Simulation summary

With r2SCAN+rVV10, we obtain for La2AuTe4 [P21/m] a nearest neighbours (Au–Te) of 2.66 Å and a nearest neighbours (La–Te) of 3.19 Å.
With r2SCAN+U, we obtain for Y$_{2}$W$_{2}$O$_{7}$ [C2/m, no. 12] a nearest neighbours (W–O) of 1.98 Å and a nearest neighbours (Y–O) of 2.19 Å.
Calculations on RbK2InBr4 [P2/m] with r2SCAN+rVV10 yield a nearest neighbours (K–Br) of 3.25 Å, a nearest neighbours (In–Br) of 3.33 Å and a nearest neighbours (Rb–Br) of 3.37 Å.
With DFT (r2SCAN), we obtain for TaVB$_{4}$ [Immm, no. 71] a nearest neighbours (B–B) of 1.76 Å, a nearest neighbours (Ta–B) of 2.37 Å and a nearest neighbours (V–B) of 2.37 Å.
With r2SCAN+rVV10, we obtain for CsTbS2 [P63/mmc] a nearest neighbours (Tb–S) of 2.78 Å and a nearest neighbours (Cs–S) of 3.45 Å.
Calculations on TlWSbO6 [Ima2] with DFT (r2SCAN) yield a nearest neighbours (W–O) of 1.76 Å, a nearest neighbours (Sb–O) of 1.96 Å and a nearest neighbours (Tl–O) of 2.79 Å.
Calculations on TcOs [P-6m2, no. 187] with DFT (r2SCAN) yield a nearest neighbours (Tc–Os) of 2.68 Å.
With r2SCAN+rVV10, we obtain for C$_{7}$H$_{4}$O$_{2}$ClF [P-1, no. 2] a nearest neighbours (H–O) of 1.01 Å, a nearest neighbours (C–H) of 1.08 Å, a nearest neighbours (C–O) of 1.23 Å, a nearest neighbours (C–F) of 1.34 Å, a nearest neighbours (C–C) of 1.38 Å and a nearest neighbours (C–Cl) of 1.72 Å.